First-principles data

## hydroxylated monoclinic HfO2(-111), with 2.3 terminal OH and 2.3 bridging OH per nm², MoO2Cl2 adsorbed on a full inhibitor layer of butanethiol (bound by BuSH + OH* → C4H9S* + H2O; 3.8 per nm²), 1.31 nm² cell
r2SCAN+rVV10 results
minimum Cl(molecule)–Hf(surface) distance: 2.86 Å
minimum O(molecule)–Hf(surface) distance: 2.33 Å
closest Mo···S contact, Mo of the molecule to S of an inhibitor: 2.43 Å
h(Mo) of the precursor above the uppermost heavy atom of the unperturbed layer: -3.3 Å
Bader charge of the adsorbate: -0.40 e